Task: estimate the DD-PBE0 result for Ca substituting for Al at the (10-14) twin boundary in corundum Al2O3 (charge state -1, one solute atom per 0.67 nm²) (remark: not checked against measurements; no finite-size charge correction; the two grains differ in potential).
Answer: solute segregation energy to the energetically preferred site from a substitutional site in bulk Al2O3 (negative if bound) -2.01 eV